Simulation summary

[DFT-PBEsol] Al5Mo (R-3c) (remark: not checked against measurements): areal ballistic conductance for transport normal to the (0001) plane = 0.378 ×10¹⁵ S/m², areal ballistic conductance for transport normal to the (101̄0) plane = 0.344 ×10¹⁵ S/m², areal ballistic conductance for transport normal to the (112̄0) plane = 0.340 ×10¹⁵ S/m², areal ballistic conductance for transport normal to the (101̄1) plane = 0.346 ×10¹⁵ S/m², orientation-averaged ballistic conductance per unit area = 0.350 ×10¹⁵ S/m²
[DFT-r2SCAN] YZnGe (P6₃/mmc, No. 194), at the r2SCAN equilibrium geometry: areal ballistic conductance for transport normal to the (0001) plane = 0.133 ×10¹⁵ S/m², areal ballistic conductance for transport normal to the (101̄0) plane = 0.205 ×10¹⁵ S/m², areal ballistic conductance for transport normal to the (112̄0) plane = 0.204 ×10¹⁵ S/m², areal ballistic conductance for transport normal to the (101̄1) plane = 0.204 ×10¹⁵ S/m²
[DFT-PBEsol] Ca₅Ge₃ (I4/mcm, No. 140), at the r2SCAN equilibrium geometry (remark: the structure isn't fully relaxed): areal ballistic conductance for transport normal to the (001) plane = 0.0701 ×10¹⁵ S/m², areal ballistic conductance for transport normal to the (100) plane = 0.0667 ×10¹⁵ S/m², areal ballistic conductance for transport normal to the (110) plane = 0.0703 ×10¹⁵ S/m², areal ballistic conductance for transport normal to the (101) plane = 0.0690 ×10¹⁵ S/m², areal ballistic conductance for transport normal to the (111) plane = 0.0703 ×10¹⁵ S/m²
[DFT-PBEsol] L12 TiRh₃ (remark: not checked against measurements): areal ballistic conductance for transport normal to the (001) plane = 1.10 ×10¹⁵ S/m², areal ballistic conductance for transport normal to the (110) plane = 1.08 ×10¹⁵ S/m², areal ballistic conductance for transport normal to the (111) plane = 1.09 ×10¹⁵ S/m², orientation-averaged ballistic conductance per unit area = 1.09 ×10¹⁵ S/m²
[DFT-r2SCAN] D022-TiGa₃, at the r2SCAN equilibrium geometry: areal ballistic conductance for transport normal to the (001) plane = 0.495 ×10¹⁵ S/m², areal ballistic conductance for transport normal to the (100) plane = 0.547 ×10¹⁵ S/m², areal ballistic conductance for transport normal to the (110) plane = 0.499 ×10¹⁵ S/m², areal ballistic conductance for transport normal to the (101) plane = 0.548 ×10¹⁵ S/m², areal ballistic conductance for transport normal to the (111) plane = 0.504 ×10¹⁵ S/m²
[DFT-r2SCAN] BaAu₂ (P6/mmm, No. 191), at the r2SCAN equilibrium geometry: areal ballistic conductance for transport normal to the (0001) plane = 0.201 ×10¹⁵ S/m², areal ballistic conductance for transport normal to the (101̄0) plane = 0.330 ×10¹⁵ S/m², areal ballistic conductance for transport normal to the (112̄0) plane = 0.330 ×10¹⁵ S/m², areal ballistic conductance for transport normal to the (101̄1) plane = 0.299 ×10¹⁵ S/m²
[DFT-r2SCAN] LuPdGa (Pnma, No. 62), r2SCAN-relaxed structure, b < a < c: areal ballistic conductance for transport normal to the (111) plane = 0.573 ×10¹⁵ S/m²
[DFT-PBEsol] Hf₂Ni₂Sn (P4/mbm, No. 127), at the r2SCAN equilibrium geometry: areal ballistic conductance for transport normal to the (001) plane = 0.700 ×10¹⁵ S/m², areal ballistic conductance for transport normal to the (100) plane = 0.277 ×10¹⁵ S/m², areal ballistic conductance for transport normal to the (110) plane = 0.266 ×10¹⁵ S/m², areal ballistic conductance for transport normal to the (101) plane = 0.647 ×10¹⁵ S/m², areal ballistic conductance for transport normal to the (111) plane = 0.607 ×10¹⁵ S/m²
[LAK] YCd3 (Cmcm), r2SCAN structure, axes c < a < b: areal ballistic conductance for transport normal to the (111) plane = 0.514 ×10¹⁵ S/m²
[DFT-PBEsol] LaNiP (P6₃/mmc, No. 194), at the r2SCAN equilibrium geometry: areal ballistic conductance for transport normal to the (0001) plane = 0.156 ×10¹⁵ S/m², areal ballistic conductance for transport normal to the (101̄0) plane = 0.349 ×10¹⁵ S/m², areal ballistic conductance for transport normal to the (112̄0) plane = 0.352 ×10¹⁵ S/m², areal ballistic conductance for transport normal to the (101̄1) plane = 0.344 ×10¹⁵ S/m²
[DFT-r2SCAN] antifluorite Rh₂P (remark: not checked against measurements): areal ballistic conductance for transport normal to the (001) plane = 0.800 ×10¹⁵ S/m², areal ballistic conductance for transport normal to the (110) plane = 0.771 ×10¹⁵ S/m², areal ballistic conductance for transport normal to the (111) plane = 0.782 ×10¹⁵ S/m², orientation-averaged ballistic conductance per unit area = 0.782 ×10¹⁵ S/m²
[r2SCAN with spin–orbit coupling] β-PdBi, r2SCAN-relaxed structure, b < a < c: areal ballistic conductance for transport normal to the (111) plane = 0.490 ×10¹⁵ S/m²
[DFT-HSE06] L12 Zr₃In, at the r2SCAN equilibrium geometry: areal ballistic conductance for transport normal to the (001) plane = 0.505 ×10¹⁵ S/m², areal ballistic conductance for transport normal to the (110) plane = 0.507 ×10¹⁵ S/m², areal ballistic conductance for transport normal to the (111) plane = 0.491 ×10¹⁵ S/m²
[DFT-HSE06] AuCu3-type LuGa₃, at the r2SCAN equilibrium geometry: areal ballistic conductance for transport normal to the (001) plane = 0.822 ×10¹⁵ S/m², areal ballistic conductance for transport normal to the (110) plane = 0.823 ×10¹⁵ S/m², areal ballistic conductance for transport normal to the (111) plane = 0.808 ×10¹⁵ S/m²
[RPBE] delta-Pd₂Al₃ (P3̄m1, No. 164) (remark: not checked against measurements): areal ballistic conductance for transport normal to the (0001) plane = 0.450 ×10¹⁵ S/m², areal ballistic conductance for transport normal to the (101̄0) plane = 0.559 ×10¹⁵ S/m², areal ballistic conductance for transport normal to the (112̄0) plane = 0.547 ×10¹⁵ S/m², areal ballistic conductance for transport normal to the (101̄1) plane = 0.534 ×10¹⁵ S/m², orientation-averaged ballistic conductance per unit area = 0.524 ×10¹⁵ S/m²
[DFT-HSE06] Sc₃Ni₂Si₃ (Cmcm, No. 63), r2SCAN-relaxed structure, a < b < c: areal ballistic conductance for transport normal to the (001) plane = 0.190 ×10¹⁵ S/m², areal ballistic conductance for transport normal to the (100) plane = 0.295 ×10¹⁵ S/m², areal ballistic conductance for transport normal to the (010) plane = 0.288 ×10¹⁵ S/m², areal ballistic conductance for transport normal to the (110) plane = 0.294 ×10¹⁵ S/m², areal ballistic conductance for transport normal to the (101) plane = 0.286 ×10¹⁵ S/m², areal ballistic conductance for transport normal to the (011) plane = 0.255 ×10¹⁵ S/m²
[LAK] La4CoCd (F-43m), r2SCAN structure: areal ballistic conductance for transport normal to the (001) plane = 0.165 ×10¹⁵ S/m², areal ballistic conductance for transport normal to the (110) plane = 0.161 ×10¹⁵ S/m², areal ballistic conductance for transport normal to the (111) plane = 0.162 ×10¹⁵ S/m²
[DFT-HSE06] β-Sr₂GeN₂, r2SCAN-relaxed structure, a < b < c (remark: its Fermi surface is small, so slight doping could change this greatly; this method found a gap on its coarse mesh, which may be false): areal ballistic conductance for transport normal to the (001) plane = 0.00882 ×10¹⁵ S/m², areal ballistic conductance for transport normal to the (100) plane = 0.0175 ×10¹⁵ S/m², areal ballistic conductance for transport normal to the (010) plane = 0.00473 ×10¹⁵ S/m², areal ballistic conductance for transport normal to the (110) plane = 0.0159 ×10¹⁵ S/m², areal ballistic conductance for transport normal to the (101) plane = 0.0165 ×10¹⁵ S/m², areal ballistic conductance for transport normal to the (011) plane = 0.00710 ×10¹⁵ S/m²
[DFT-HSE06] Ti₅Si₃ (P6₃/mcm, No. 193), at the r2SCAN equilibrium geometry: areal ballistic conductance for transport normal to the (0001) plane = 0.368 ×10¹⁵ S/m², areal ballistic conductance for transport normal to the (101̄0) plane = 0.261 ×10¹⁵ S/m², areal ballistic conductance for transport normal to the (112̄0) plane = 0.260 ×10¹⁵ S/m², areal ballistic conductance for transport normal to the (101̄1) plane = 0.348 ×10¹⁵ S/m²
[DFT-PBEsol] La₂MgCu₂ (P4/mbm, No. 127), at the r2SCAN equilibrium geometry: areal ballistic conductance for transport normal to the (001) plane = 0.468 ×10¹⁵ S/m², areal ballistic conductance for transport normal to the (100) plane = 0.470 ×10¹⁵ S/m², areal ballistic conductance for transport normal to the (110) plane = 0.457 ×10¹⁵ S/m², areal ballistic conductance for transport normal to the (101) plane = 0.482 ×10¹⁵ S/m², areal ballistic conductance for transport normal to the (111) plane = 0.485 ×10¹⁵ S/m²
[DFT-HSE06] Ca2Pd2Ge (Fdd2), r2SCAN structure, axes c < a < b: areal ballistic conductance for transport normal to the (001) plane = 0.0488 ×10¹⁵ S/m², areal ballistic conductance for transport normal to the (100) plane = 0.0819 ×10¹⁵ S/m², areal ballistic conductance for transport normal to the (010) plane = 0.0939 ×10¹⁵ S/m², areal ballistic conductance for transport normal to the (110) plane = 0.0886 ×10¹⁵ S/m², areal ballistic conductance for transport normal to the (101) plane = 0.0577 ×10¹⁵ S/m², areal ballistic conductance for transport normal to the (011) plane = 0.0566 ×10¹⁵ S/m²
[DFT-HSE06] tetragonal BaNi₂P₄, at the r2SCAN equilibrium geometry: areal ballistic conductance for transport normal to the (001) plane = 0.316 ×10¹⁵ S/m², areal ballistic conductance for transport normal to the (100) plane = 0.323 ×10¹⁵ S/m², areal ballistic conductance for transport normal to the (110) plane = 0.354 ×10¹⁵ S/m², areal ballistic conductance for transport normal to the (101) plane = 0.339 ×10¹⁵ S/m², areal ballistic conductance for transport normal to the (111) plane = 0.352 ×10¹⁵ S/m²
[DFT-HSE06] half-Heusler MgAuSn (F4̄3m, No. 216), at the r2SCAN equilibrium geometry: areal ballistic conductance for transport normal to the (001) plane = 0.629 ×10¹⁵ S/m², areal ballistic conductance for transport normal to the (110) plane = 0.616 ×10¹⁵ S/m², areal ballistic conductance for transport normal to the (111) plane = 0.641 ×10¹⁵ S/m²
[DFT-HSE06] C40 VSi2 (P6222) (remark: not checked against measurements): areal ballistic conductance for transport normal to the (0001) plane = 0.343 ×10¹⁵ S/m², areal ballistic conductance for transport normal to the (101̄0) plane = 0.342 ×10¹⁵ S/m², areal ballistic conductance for transport normal to the (112̄0) plane = 0.352 ×10¹⁵ S/m², areal ballistic conductance for transport normal to the (101̄1) plane = 0.375 ×10¹⁵ S/m², orientation-averaged ballistic conductance per unit area = 0.367 ×10¹⁵ S/m²